First-principles data

Q: What does HSE06 give for a sheet of Bi2SSe2 (remark: doubtful)?
A: The electron affinity is 5.3 eV.

Task: estimate the PBEsol result for Cd₃ZnS₂Se₂(010) (Amm2, No. 38) (10.5 Å film).
Answer: electron affinity 4.0 eV

Task: estimate the sX-LDA result for a neutral vacant zirconium site (Va_Zr) in a sheet of HfZrS₄ (24-atom cell).
Answer: electron affinity 5.4 eV

Task: estimate the LDA result for a sheet of Sb₂SeTe₂ (P-1, No. 2) (2 layers).
Answer: electron affinity 4.8 eV

Q: What does HSE06 give for Ra₂SrPo₃(10-10) (P-3m1, No. 164) (17.4 Å film)?
A: The electron affinity is 3.2 eV.

Task: estimate the r2SCAN result for BaO₄(100) (C2/c, No. 15) (4.9 Å film).
Answer: electron affinity 4.4 eV

Task: estimate the HSE06 result for GaAlS₂Se(010) (Cm, No. 8) (7.5 Å film).
Answer: electron affinity 3.6 eV

Task: estimate the HSE06@PBE result for the (100) surface of Ga5NP4 (Imm2) (7.4 Å film).
Answer: electron affinity 3.7 eV

Q: What does HSE06 give for Sr₂TiPtO₆(100) (I4/m, No. 87) (5.5 Å film)?
A: The electron affinity is 3.6 eV.

Task: estimate the r2SCAN result for a (11-20) film of BaCdOS (about 8 Å thick (on the ordered crystal's own axes), with Pb for the outermost Ba).
Answer: electron affinity 2.9 eV

Task: estimate the r²SCAN+rVV10 result for Fr₂AgAuCl₆(100) (I4/mmm, No. 139) (7.2 Å film).
Answer: electron affinity 4.9 eV

Q: What does PBEsol give for the (11-20) surface of InGa2AlP4 (P3m1) (3.9 Å film)?
A: The electron affinity is 3.9 eV.

Q: What does HSE06 give for GaB₂P₃(100) (Imm2, No. 44) (5.1 Å film)?
A: The electron affinity is 5.5 eV.

Q: What does mTASK give for a sheet of Bi₂S₂Te (R3m, No. 160) (1 layer) (remark: doubtful)?
A: The electron affinity is 4.5 eV.

Q: What does HSE06+D3 give for a sheet of MgSn₄ZnO₆ (Cm, No. 8) (1 layer) (remark: doubtful)?
A: The electron affinity is 2.4 eV.

Task: estimate the HISS+SOC result for Na₂HOBr(010) (P2₁/m, No. 11) (3.7 Å film).
Answer: electron affinity 1.8 eV

Task: estimate the PBEsol result for a nickel-for-lithium substitution (Ni_Li) in a sheet of LiH₂N (25% Ni).
Answer: electron affinity 3.7 eV

Task: estimate the HISS result for a sheet of SrI2 (R-3m) (1 layer).
Answer: electron affinity 2.2 eV

Task: estimate the HSE03 result for In₅PAs₄(010) (Imm2, No. 44) (10.7 Å film).
Answer: electron affinity 4.0 eV

Task: estimate the HSE06 result for Cs₄RbCuSb₂(11-20) (R-3m, No. 166) (12.7 Å film).
Answer: electron affinity 1.5 eV

Q: What does BLYP give for a (010) film of CuInS₂ (about 8 Å thick (on the ordered crystal's own axes))?
A: The electron affinity is 4.2 eV.

Q: What does PBEsol give for Mg₂Zn₃S₃Te₂(11-20) (R3m, No. 160) (8.2 Å film)?
A: The electron affinity is 3.4 eV.

Task: estimate the PBEsol+D3 result for a sheet of Bi2Sb4SeTe8 (Cm) (1 layer) (remark: doubtful).
Answer: electron affinity 4.3 eV

Task: estimate the HSE06 result for Sc₂Te₃(010) (C2/m, No. 12) (12.2 Å film).
Answer: electron affinity 4.0 eV